DFT results

Calculations on the reaction Ta-O + NH3 → Ta-NH2 + H-O of one molecule with one Ta-O bond in amorphous Ta2O5 (at one 2.13 Å bond picked as typical, with the attacked Ta bonded to 6 O, and the leaving O to 3 Ta at angles of 98° and 147° to the bond, before the molecule comes) with r2SCAN+rVV10 (remark: a learned potential made the glass) yield a QTAIM charge of the attacked Ta center of 2.93 e and a partial charge (Bader) on the leaving O of -1.28 e.